DFT results

We ran DFT-PBEsol on the TlCdBr3 (001) surface (Pnma) (film thickness 7.6 Å) and found that its ionization energy is 6.4 eV.